Relaxed structures from a DFT study of a free-standing (001) film of 6 cation layers cut from anatase (I41/amd) TiO2; 2×2 cell, with 6 HF taken up on each face per 57 Å² cell

They can include metastable forms, forms that only their symmetry keeps from distorting, and reference structures, such as a clean host or a free molecule. Many lattices were held, and may come from another functional. Learned potentials proposed many of the starting structures, and made any amorphous part.

A film (12 F, 12 H, 48 O and 24 Ti atoms), relaxed in r2SCAN+rVV10:
96
Lattice="7.5494 0 0 0 7.5494 0 0 0 32.7" pbc="T T F"
O 4.439 5.655 7.001
H 5.648 5.66 7.004
O 6.851 5.652 7.003
H 4.128 4.87 7.511
H 7.16 4.867 7.514
H 4.111 6.444 7.491
H 7.18 6.442 7.493
F 0.059 0.097 8.519
F 3.687 0.103 8.519
F 3.757 3.664 8.549
F 7.532 3.667 8.549
O 4.078 5.672 10.258
O 7.222 5.672 10.264
Ti 0.056 7.415 10.337
Ti 3.695 7.413 10.336
F 0.221 1.88 10.408
F 3.529 1.881 10.413
Ti 3.766 3.867 10.371
Ti 7.53 3.868 10.372
H 5.649 1.418 10.63
O 5.649 0.437 10.674
O 5.649 3.475 10.786
O 1.874 3.973 10.772
O 1.875 7.326 10.766
O 3.764 3.79 12.392
O 7.534 3.782 12.391
O 3.785 7.507 12.363
O 7.515 7.515 12.363
Ti 1.871 3.777 12.746
Ti 5.645 3.727 12.753
Ti 1.874 7.538 12.787
Ti 5.649 7.518 12.857
O 1.878 1.875 13.155
O 5.645 1.872 13.205
O 5.655 5.634 13.172
O 1.868 5.651 13.198
O 1.881 7.54 14.743
O 1.878 3.758 14.757
O 5.654 3.754 14.774
O 5.653 7.528 14.753
Ti 1.877 1.884 15.144
Ti 1.875 5.639 15.148
Ti 5.659 1.891 15.175
Ti 5.661 5.613 15.16
O 3.766 1.868 15.564
O 7.542 1.863 15.555
O 3.766 5.649 15.553
O 7.542 5.648 15.565
O 1.879 1.869 17.135
O 5.654 1.868 17.146
O 5.655 5.649 17.136
O 1.879 5.654 17.144
Ti 3.761 1.903 17.54
Ti 3.763 5.626 17.526
Ti 7.547 1.88 17.552
Ti 7.545 5.635 17.556
O 3.766 3.763 17.926
O 7.542 3.76 17.943
O 3.767 7.539 17.947
O 7.54 7.528 17.957
O 3.762 1.884 19.528
O 7.547 1.867 19.502
O 3.77 5.646 19.496
O 7.539 5.644 19.545
Ti 3.767 -0.001 19.844
Ti 3.768 3.79 19.947
Ti 7.541 7.53 19.913
Ti 7.542 3.742 19.954
O 1.902 0.004 20.338
O 5.631 0.01 20.338
O 1.881 3.736 20.309
O 5.652 3.729 20.308
O 7.541 0.195 21.934
O 7.542 3.547 21.928
O 3.767 4.045 21.914
O 3.767 7.083 22.026
H 3.767 6.103 22.072
Ti 1.885 3.654 22.328
Ti 5.65 3.654 22.329
F 1.646 5.64 22.293
F 5.888 5.64 22.288
Ti 1.812 0.108 22.364
Ti 5.721 0.108 22.365
O 2.195 1.849 22.438
O 5.34 1.849 22.442
F 1.88 3.853 24.152
F 5.651 3.857 24.151
F 1.805 7.422 24.181
F 5.727 7.417 24.181
H 2.231 1.076 25.208
H 5.3 1.075 25.209
H 5.281 2.649 25.188
H 2.25 2.65 25.187
O 2.559 1.865 25.699
H 3.762 1.858 25.697
O 4.971 1.864 25.699

A film (12 F, 12 H, 48 O and 24 Ti atoms), relaxed in r2SCAN+rVV10:
96
Lattice="7.5494 0 0 0 7.5494 0 0 0 32.8" pbc="T T F"
O 0.687 1.881 7.022
H 1.892 1.874 7.023
O 3.099 1.88 7.02
H 0.359 1.092 7.512
H 3.428 1.091 7.51
H 0.378 2.666 7.534
H 3.409 2.665 7.532
F 3.859 7.437 8.537
F 7.484 7.434 8.537
F 0.009 3.871 8.569
F 3.778 3.869 8.569
O 0.322 1.864 10.277
O 3.467 1.863 10.282
Ti 3.851 0.121 10.354
Ti 7.49 0.122 10.354
Ti 0.012 3.669 10.392
Ti 3.776 3.668 10.392
F 4.016 5.655 10.426
F 7.324 5.655 10.429
H 1.895 6.118 10.648
O 1.895 7.098 10.692
O 5.67 0.21 10.784
O 5.669 3.562 10.792
O 1.894 4.061 10.807
O 0.031 0.027 12.38
O 3.76 0.021 12.381
O 0.009 3.746 12.411
O 3.78 3.752 12.412
Ti 5.671 -0.001 12.806
Ti 1.893 3.807 12.774
Ti 5.668 3.758 12.765
Ti 1.897 0.018 12.874
O 1.897 1.901 13.192
O 5.667 1.884 13.216
O 1.888 5.664 13.223
O 5.674 5.661 13.174
O 1.895 0.007 14.771
O 1.892 3.781 14.794
O 5.669 3.777 14.775
O 5.668 7.545 14.762
Ti 1.889 1.92 15.181
Ti 5.67 1.896 15.169
Ti 1.886 5.644 15.192
Ti 5.672 5.652 15.16
O 0.005 1.883 15.574
O 3.78 1.889 15.582
O 0.005 5.669 15.585
O 3.781 5.67 15.573
O 1.892 1.888 17.155
O 5.667 1.883 17.163
O 1.892 5.67 17.166
O 5.668 5.668 17.152
Ti 3.786 5.643 17.547
Ti 0.002 1.895 17.568
Ti 3.784 1.92 17.557
Ti 0 5.651 17.577
O 3.78 3.781 17.944
O 3.779 0.007 17.967
O 0.004 3.777 17.963
O 0.005 7.544 17.977
O 0.008 1.883 19.519
O 3.775 1.901 19.545
O 3.785 5.663 19.515
O 7.547 5.66 19.564
Ti 3.778 0.019 19.864
Ti 0.003 7.549 19.932
Ti 0.004 3.757 19.969
Ti 3.778 3.808 19.966
O 1.892 3.748 20.324
O 5.664 3.74 20.325
O 1.913 0.023 20.357
O 5.644 0.031 20.357
O 0.004 3.551 21.946
O 3.778 4.06 21.93
O 0.004 0.215 21.959
O 3.778 7.092 22.042
H 3.779 6.112 22.076
Ti 1.892 3.661 22.341
Ti 5.664 3.66 22.341
F 1.648 5.652 22.283
F 5.908 5.652 22.275
Ti 1.822 0.12 22.384
Ti 5.734 0.12 22.384
O 2.211 1.861 22.453
O 5.345 1.861 22.459
F 1.919 3.899 24.161
F 5.637 3.906 24.16
F 1.857 7.396 24.194
F 5.702 7.39 24.193
H 2.999 0.312 25.288
H 4.563 0.312 25.287
H 2.997 3.392 25.251
H 4.562 3.394 25.251
O 3.781 0.651 25.78
H 3.781 1.883 25.755
O 3.78 3.063 25.756

A film (12 F, 12 H, 48 O and 24 Ti atoms), relaxed in r2SCAN+rVV10:
96
Lattice="7.5494 0 0 0 7.5494 0 0 0 32.1" pbc="T T F"
O 0.677 1.879 6.976
H 1.884 1.872 6.98
O 3.089 1.879 6.978
H 0.347 1.09 7.466
H 3.418 1.09 7.467
H 0.366 2.664 7.486
H 3.399 2.665 7.488
F 3.768 3.871 8.521
F 7.548 3.873 8.521
F 3.846 7.435 8.491
F 7.471 7.432 8.491
O 0.312 1.863 10.229
O 3.459 1.864 10.233
Ti 3.841 0.121 10.308
Ti 7.479 0.121 10.307
Ti 0.004 3.668 10.342
Ti 3.767 3.668 10.343
F 4.005 5.655 10.382
F 7.315 5.655 10.384
H 1.885 6.119 10.602
O 1.885 7.099 10.646
O 5.66 0.208 10.737
O 5.66 3.564 10.743
O 1.885 4.059 10.757
O 0.02 0.027 12.334
O 3.75 0.022 12.334
O 0 3.747 12.362
O 3.77 3.752 12.363
Ti 1.882 3.806 12.723
Ti 5.657 3.759 12.715
Ti 1.881 0.019 12.827
Ti 5.656 7.548 12.76
O 1.888 1.901 13.145
O 5.662 5.661 13.13
O 5.657 1.885 13.165
O 1.882 5.663 13.172
O 1.885 0.007 14.723
O 1.886 3.781 14.744
O 5.663 3.778 14.726
O 5.663 7.545 14.715
Ti 1.891 1.921 15.136
Ti 5.661 1.899 15.117
Ti 1.889 5.642 15.139
Ti 5.663 5.651 15.116
O 0.001 1.886 15.528
O 3.774 1.885 15.529
O 3.776 5.67 15.528
O 7.548 5.669 15.536
O 1.887 1.893 17.115
O 5.663 1.887 17.104
O 1.886 5.664 17.108
O 5.664 5.664 17.115
Ti 3.785 1.888 17.519
Ti 7.54 1.889 17.507
Ti 0 5.664 17.514
Ti 3.775 5.664 17.511
O 0.006 -0.001 17.919
O 3.773 0 17.908
O 0.002 3.779 17.918
O 3.774 3.778 17.905
O 3.86 1.889 19.49
O 7.456 1.889 19.477
O 0.07 5.664 19.508
O 3.694 5.664 19.489
Ti 0.008 0.009 19.885
Ti 0.005 3.769 19.887
Ti 3.762 3.779 19.895
Ti 3.768 7.548 19.895
O 1.882 0.158 20.283
O 1.878 3.618 20.28
O 5.666 3.833 20.297
O 5.669 7.497 20.295
O 0.014 0.089 21.913
O 0.011 3.688 21.916
O 3.76 3.854 21.854
O 3.766 7.47 21.86
F 1.777 5.661 21.969
Ti 5.649 0.104 22.247
Ti 5.642 3.678 22.249
Ti 1.866 0.042 22.277
Ti 1.863 3.727 22.282
O 5.596 1.89 22.405
F 5.784 5.665 22.449
O 2.041 1.883 22.815
H 2.665 1.881 23.699
F 2.077 4.211 24.02
F 2.079 7.097 24.022
F 5.313 3.825 24.157
F 5.369 7.519 24.165
H 4.146 1.136 24.691
H 4.115 2.654 24.704
H 4.513 4.876 24.745
H 3.135 5.754 24.737
O 3.53 1.882 24.803
H 4.583 6.484 24.767
O 4.04 5.695 25.124
